With PBE+U, we obtain for SrNi2B2O6 (I4/mcm) a magnetization M of 0.0 Bohr magnetons per atom. Calculations on ordered SrHf0.5Ti0.5O3 (Amm2) (under uniaxial strain of -3% in the [010] direction) with MACE-MPA-0 (machine-learned potential) yield a strain energy of 8.764 meV atom⁻¹ and a uniaxial normal stress (compression negative) of -7.090 GPa. With DFT (PBE), we obtain for Heusler TiCo2Mn (applied [110]–[001] shear of +1.2%) an average nearest-neighbor distance ⟨d_NN⟩ of 2.514 Å, a shortest Co–neighbor distance in the first coordination shell of 2.514 Å and a first-shell Co bond distance (max.) of 2.543 Å. Calculations on ordered InGa0.5Al0.5O3 (Cm) (-1% (001) biaxial strain) with r2SCAN meta-GGA yield a cell parameter a of 12.02 Å, a cell parameter along the b axis of 3.092 Å, a length of lattice vector c of 6.449 Å, a crystal density of 6.085 g cm⁻³, an average nearest-neighbor distance ⟨d_NN⟩ of 1.930 Å and a shortest In–neighbor distance in the first coordination shell of 1.982 Å.